First-principles data

1. the reaction Zr(CH3CH(CH2)CH3)Cl3* → ZrCl3* + CH3CH(CH2)CH3* on Al-terminated D023-ZrAl3(110): rev-vdW-DF2 (remark: this method missed its lab check) reaction barrier measured from the adsorbed reactant 0.56 eV
2. Ti2N (P42/mnm), interstitial Na: PBEsol on r2SCAN geometries (remark: not checked against measurements) solution energy of Na relative to bulk Na 6.07 eV
3. fluorinated bixbyite In2O3(111), with 3.4 F per nm², reaction In(tfac)* + 2 F* → In vacancy + InF2(tfac)(g) (tfac = trifluoroacetylacetonate) at a top In atom (originally bonded to 3 O and 3 F), 1.78 nm² cell: RPBE//r2SCAN+rVV10 (remark: not checked against measurements; a state may be metastable) desorption energy of the etching product 2.47 eV
4. reaction NiCp(NO)* → Ni(NO)* + (Cp)* on Ni/Si-terminated NiSi(111) precovered with 2.6 Si per nm², 1.16 nm² cell: harmonic transition-state theory on optB88-vdW//rev-vdW-DF2 (remark: the same calculation in rev-vdW-DF2 missed its lab check on clean surfaces' barriers; an adsorbed state may be short-lived; the path may rise further; only an estimate, as no saddle converged; may be too fast, as any rise to the separated fragments isn't counted) log10 of the rate constant of the forward reaction in s⁻¹ at 200 °C 3.6, log10 of the rate constant of the forward reaction in s⁻¹ at 300 °C 5.3, log10 of the rate constant of the forward reaction in s⁻¹ at 400 °C 6.5
5. amorphous In-Ga-Zn oxide (In:Ga:Zn = 3:1:2), O atom (bonded to 2 In and 2 Zn; 3.45 Å from the defect) at an O vacancy (charge +2; the missing O was bonded to 2 In, 1 Ga and 1 Zn; nearest metals In at 1.9 Å, Ga at 2.0 Å, In at 2.6 Å, In at 2.9 Å and Zn at 3.2 Å): HSE06 on r2SCAN geometries (remark: such values missed their lab check; a learned potential made the glass; includes a lasting rearrangement of the glass) electric quadrupole coupling constant C_Q of the O-17 nucleus 2.57 MHz
6. Hf<sub>0.5</sub>Zr<sub>0.5</sub>O<sub>2</sub>:Sc,P (9.38 and 9.38 cat%, respectively) in the monoclinic P21/c phase, stress-free, one quasi-random Hf13Zr13Sc3P3O64 cell: r2SCAN (remark: not checked against measurements) shortest lattice parameter of the pseudocubic cell 5.137 Å, intermediate edge length of the pseudocubic cell 5.213 Å, max(a<sub>pc</sub>, b<sub>pc</sub>, c<sub>pc</sub>) 5.378 Å
7. a-SiO<sub>2</sub> with 4.1 OH/nm², reaction O-H* + O-Ni(iPr-amd)* → (O)2Ni* + HiPr-amd (later ligand exchange; following O-H* + Ni(iPr-amd)2 → O-Ni(iPr-amd)* + HiPr-amd; the grafted Ni is bonded to one O of the surface; iPr-amd = N,N'-diisopropylacetamidinato), 1.45 nm² cell: r2SCAN+rVV10 (remark: may be largely strain; one patch of a glass that a learned potential made) new Ni-O bond length in the product 1.74 Å
8. the aqueous cleavage of the Sn-O bond of Sn(OH)3-OSn(OH)3 (a cluster model of SnO2) by F⁻, no further explicit waters, etchant at 1 mol/L, an alternative to the lowest path found, a path on which the metal first binds the new group: LC-ωPBE-D3(BJ)/SMD//B3LYP-D4 (remark: this method missed its lab check; the metal has fewer neighbors than in many solids, so may react far more easily than its film; the metal may hold too few waters; with so few waters the barrier may be far off; ωB97M-V's barriers on metals are below measured ones; forms with a further bridge, which can be much lower, were left out) free energy of activation ΔG<sub>act</sub> (25 °C, max. rise from reactants or any prior minimum) 112.5 kJ/mol
9. cubic ZnS, helium interstitial defect (He<sub>i</sub>), in the lowest form on its migration path: PBEsol (remark: not checked against measurements) Ω<sub>rel</sub> at q = 0 4.3 Å^3
10. hydrogen interstitial (H_i) in a-In-Hf-Zn-O with In:Hf:Zn = 3:1:2: HSE06 (relaxed in HSE06) (remark: a learned potential made the glass; not checked against measurements; the RPA puts such levels lower in energy) site-to-site spread (1σ) in the (+1/-1) defect level with only the hydride included in charge state -1 0.19 eV
11. rutile TiO<sub>2</sub> (P4<sub>2</sub>/mnm), oxygen vacancy (VO), net spin 0 μB at charge +2 and 1 μB at charge +1: HISS (remark: depends on the cell's size; the host also self-traps holes; such barriers missed their lab check, and real ones can be far lower) classical barrier for hole capture at charge state +1 (configuration-coordinate diagram) 1.39 eV
12. reaction Rh(acac)(cod)* + O* → Rh(CH3C(O)CHC(CH2)O)(cod)* + OH* on Rh(211), acac: acetylacetonate, cod: 1,5-cyclooctadiene: rev-vdW-DF2 (remark: this method missed its lab check; the barrier may be too low, as DFT didn't follow the whole path; the barrier may be far too high, as the path may not begin at the reactant's lowest pose) activation barrier with respect to the separately adsorbed reactants 1.10 eV